{"compound": "HfNb2Mo8(001) surface", "space_group": "C2/m, #12", "system": "20.6 Å thick film", "method": "OFR2", "work function φ [eV]": 3.7}